First-principles data

- Cs₄Na₂ScGaF₁₂ [No. 166]: DFT (r2SCAN) electron density of states mass 1.5 m_e, effective density of conduction states at 300 K 4.7e+19 per cm³, distance to the next conduction band 0.04 eV, hole density of states mass 26 m_e, effective density of valence states at 300 K 3.4e+21 per cm³, distance to the next valence band 0.05 eV
- Ca₂Pd₃Ge₄Si [No. 115]: DFT (r2SCAN) electrons per atom (filled shells, Pd 4d) 9.3, band centre from the Fermi level (filled shells, Pd 4d) -3.63 eV, electrons per atom (filled shells, Ge 4s) 1.5, band centre from the Fermi level (filled shells, Ge 4s) -8.76 eV, electrons per atom (filled shells, Ge 4p) 3.0, band centre from the Fermi level (filled shells, Ge 4p) -3.43 eV
- Sc₂CoAgGa₄ [No. 38]: DFT (r2SCAN) volume 16.4 Å³/atom
- CeAgIBr₄ [No. 12]: r²SCAN+rVV10 field gradient Vzz (Ag) 2.34 ×10²¹ V/m², field gradient's asymmetry (Ag) 0.80, field gradient Vzz (Ce) -8.36 ×10²¹ V/m², field gradient's asymmetry (Ce) 0.82, field gradient Vzz (I) -18.9 ×10²¹ V/m², field gradient's asymmetry (I) 0.21
- Rb₂BaZn₂O₄ [No. 12]: DFT (r2SCAN) distance to the next valence band 0.06 eV
- CsLiZrS₃ [No. 63]: DFT (r2SCAN) electron mass (along c) 0.32 m_e, electron mass (along a) 0.52 m_e
- MgMn4O8 [C2/m]: r²SCAN+U net magnetic moment 0.00 μB/atom
- C₄H₆CoN₁₄ [No. 2]: r²SCAN+rVV10 electrons per atom (filled shells, H 1s) 0.6, band centre from the valence band top (filled shells, H 1s) -7.34 eV